DFT results

1. ScInN$_{2}$ (space group P3m1): MS-B86bl ΔH$_{f}$ -0.67 eV/atom